Q: What does a mean-field microkinetic model on r2SCAN+rVV10//rev-vdW-DF2 (worse than guessing on published processes) give for thermal ALD of PtSi on Si-terminated PtSi(011) (axes b < a < c) from Pt(MeCp)(CH3)3, then SiH3CH3 (doses: 10 Pa for 2 s then 100 Pa for 10 s, with 5 s purges) (remark: this model missed its lab check; growth from the precursor alone may be false; the model has no sink for the precursor's carbon, so any that stays limits growth; saturation is unsure, as dense layers rebuild the surface; no growth of PtSi, with solid C favoured; that may be false, as this functional puts deposition too far uphill)?
A: The net Pt growth per cycle (100 °C) is 0.00 atoms/nm² and the net Si growth per cycle (100 °C) is 0.00 atoms/nm².